First-principles data

AlCo₃Mn₂ [Cmmm, orthorhombic], under biaxial strain of +2.25% in the (100) plane
functional: DFT-r2SCAN
longest distance from Al to its first shell of neighbours: 2.919 Å
strain normal to the (100) plane: -1.191 %

AlBN₂ [Pc, monoclinic], uniaxial [001] strain of +1%
functional: r²SCAN+rVV10
longest distance from Al to its first shell of neighbours: 1.945 Å
mean transverse strain: -0.237 %

Al₃GaP₂As₂ [Pmm2, orthorhombic]
functional: DFT-r2SCAN
longest distance from Al to its first shell of neighbours: 2.442 Å

GaAlN2 [Pmmn], at 4 GPa
functional: DFT-r2SCAN
longest distance from Al to its first shell of neighbours: 2.054 Å
change in volume: -1.469 %

InGa2AlSb2As2 [Cm], -1% uniaxial strain along [001]
functional: DFT-HSE06
longest distance from Al to its first shell of neighbours: 2.654 Å
mean transverse strain: 0.247 %

AlInCdSe₃Te [P1, triclinic], uniaxial [100] strain of +2.4%
functional: DFT-r2SCAN
longest distance from Al to its first shell of neighbours: 2.632 Å
mean transverse strain: -0.826 %

Al₂GaAs₂Sb [Imm2, orthorhombic], under biaxial strain of +3.6% in the (010) plane
functional: DFT-r2SCAN
longest distance from Al to its first shell of neighbours: 2.687 Å
strain normal to the (010) plane: -1.696 %

AlB₂N₃ [Cm, monoclinic], uniaxial [100] strain of -1%
functional: r²SCAN+rVV10
longest distance from Al to its first shell of neighbours: 1.910 Å
mean transverse strain: 0.069 %

AlSc₂N₃ [Immm, orthorhombic], uniaxial [010] strain of +2.4%
functional: DFT-HSE06
longest distance from Al to its first shell of neighbours: 2.270 Å
mean transverse strain: -0.545 %

Al2Te3 [Cc], at 1 GPa
functional: DFT-r2SCAN
longest distance from Al to its first shell of neighbours: 2.671 Å
change in volume: -3.320 %

InAl3Sb4 [Pmm2]
functional: DFT-r2SCAN
longest distance from Al to its first shell of neighbours: 2.693 Å

AlGa₂P₂As [Cm, monoclinic], uniaxial [100] strain of +1.6%
functional: DFT-r2SCAN
longest distance from Al to its first shell of neighbours: 2.432 Å
mean transverse strain: -0.354 %